rhombohedral TiSc₂CaO₆ in #146, at 300 K; r²SCAN; 3rd-order/2nd-order force ratio in percent for thermal displacements with classical statistics 14; Γ_4ph as a percentage of Γ_total for heat-carrying phonons 4; percentage of lattice thermal conductivity from wave-like tunnelling 8